First-principles data

[r²SCAN+rVV10] 4H-SiC(0001) with a single hydrogen atom chemisorbed on each first-layer Si atom, etch step (*C)3Si• + NF3(g) → (*C)3SiF + NF2(g) (the dangling bond taking F from NF3), 0.98 nm² supercell (remark: not checked against measurements; on the hexagonally stacked one of this polytype's two terraces): adsorption energy before reaction (negative if bound) = -0.15 eV, reaction energy (from the separated reactants to the separated products) = -4.07 eV, reaction energy (from the separated reactants to the adsorbed products, before desorption) = -4.20 eV, desorption energy of the gaseous product = 0.12 eV
[RPBE//r²SCAN+rVV10] bare MgO(100), reaction WF6 → WF5* + F* (dissociative adsorption), 1.41 nm² cell (remark: not checked against measurements): adsorption energy before reaction (negative if bound) = -0.63 eV, reaction energy (from the separated reactants to the product) = -1.78 eV, reaction energy (from the separated reactants to the product, at the best site found) = -1.98 eV
[RPBE//r²SCAN+rVV10] bare α-Al2O3(0001), reaction Zr(NEtMe)4 → Zr(NEtMe)3* + NEtMe* (dissociative adsorption), 1.37 nm² surface cell (remark: not checked against measurements): adsorption energy before reaction (negative if bound) = -2.56 eV, reaction energy (from the separated reactants to the product) = -2.12 eV, reaction energy (from the separated reactants to the product, at the best site found) = -2.97 eV
[HSE06-D3(BJ)//r²SCAN+rVV10] (100)-(2×1) Si0.5Ge0.5 with one Cl on each dimer atom, etch step (*Si)GeCl3 + Cl(g) → *Si• + GeCl4(g) (Cl• breaking the last Ge-Si back bond, from the Ge side; once the site has reacted with 2 Cl2), 1.22 nm² cell, Ge site starting with 2.17, 2.17 and 2.17 Å bonds to Cl and one 2.52 Å bond to Si (remark: not checked against measurements; includes the strain of a crowded layer; one random arrangement of the alloy; without the halogen atom's spin-orbit coupling): adsorption energy before reaction (negative if bound) = -0.29 eV, reaction energy (from the separated reactants to the separated products) = -3.14 eV
[RPBE//r²SCAN+rVV10] amorphous InGaZnO4 (bare surface), etch step COF2(g) → COF (on 1 Ga and 1 O) + F (on 2 Zn), with the surface's O-Ga and In-O formed (COF2 breaking its C-F bond), 1.16 nm² supercell (remark: not checked against measurements; one patch of a glass that a learned potential made; the adsorbed state is a chemically bound adduct; the path starts from an adduct): adsorption energy before reaction (negative if bound) = 0.24 eV
[RPBE//r²SCAN+rVV10] bare cubic TaN(100), distorted, reaction BH3 → BH2* + H* (dissociative adsorption), 1.54 nm² cell (remark: not checked against measurements; its electronic state is in doubt; the ideal slab's distortion is peculiar to this cell): adsorption energy before reaction (negative if bound) = -2.11 eV, reaction energy (from the separated reactants to the product, at the best site found) = -1.23 eV
[HSE06-D3(BJ)//r²SCAN+rVV10 with a ωB97M-V cluster correction] Si(111), with one OH on each top Si atom, reaction O-H* + SiH3(NiPr2) → O-SiH3* + HNiPr2 (first ligand exchange), 1.15 nm² surface cell (remark: not checked against measurements): adsorption energy before reaction (negative if bound) = -0.58 eV, reaction energy (from the separated reactants to the separated products) = -0.81 eV, reaction energy (from the separated reactants to the adsorbed products, before desorption) = -1.15 eV, desorption energy of the gaseous product = 0.34 eV
[RPBE//r²SCAN+rVV10] InF3(01-12), ligand transfer F* + Ga(CH3)3 → CH3* + GaF(CH3)2, which hands CH3 to a top In atom (originally bonded to 6 F), 1.17 nm² cell (remark: not checked against measurements; a ligand has nearly transferred in the adsorbed state): adsorption energy before reaction (negative if bound) = -0.41 eV